Calculated properties

[rev-vdW-DF2 on r2SCAN+rVV10 geometries] hydrogenated a-SiC containing 42 atom % H (Si₄₀C₄₄H₆₀ supercell), reaction Si-H + HBr → Si-Br + H2 of one molecule with one Si-H bond, scissile bond 1.49 Å, one site picked for a low-lying TS, Si reaction center bound to 1 H and 3 C, departing H bound to 1 Si (remark: the same calculation in r2SCAN+rVV10 missed its lab check on reaction energies; the glass is a bond-switching model): overall reaction energy from the separated molecule and glass to the reacted glass and gaseous by-product (negative if exothermic) = -0.72 eV
[DFT-r2SCAN] amorphous In-Zn-O with In:Zn = 1:1, O atom (of a hydroxyl; neighbours In at 2.08 Å (which has 5 O), In at 2.29 Å (6 O), In at 2.44 Å (6 O); H at 0.971 Å; 0.97 Å from the defect) at interstitial H (charge -1; as a hydroxyl; nearest metals In at 2.6 Å, In at 2.7 Å, In at 3.2 Å, In at 3.2 Å and In at 3.4 Å) (remark: such values missed their lab check; a learned potential made the glass; it may ionize in a larger cell; metals trap two of the electrons, and in HSE06 such forms are almost never as stable as charge +1): C_Q(¹⁷O) = -5.76 MHz, electric-field-gradient (EFG) asymmetry η = 0.38